Calculations on Zr2Hf4BeCl12 [P-1] with r2SCAN+rVV10 yield a crystal density of 4.77 g/cm^3, an energy above the convex hull of competing phases of 13 meV per atom and a cohesive energy of 4.94 eV per atom.